Computed values

wurtzite ZnO (P63mc), Cu on Zn's site next to N on O's site, charge +2, spin 1, about Cs symmetry, nucleus: Zn with 3 O at 1.95 Å and 1 N at 2.13 Å, 2.13 Å from the atom with the most spin; HSE06; ⁶⁷Zn electric quadrupole coupling e²qQ/h 32.9 MHz; EFG asymmetry parameter η 0.13; Voronoi atomic spin population ρ 0.020 electrons; s contribution to the site's PAW-sphere spin magnetisation 0.002 electrons; local p-channel spin population (PAW-sphere projection) 0.005 electrons; integrated d spin density inside the atomic PAW sphere 0.010 electrons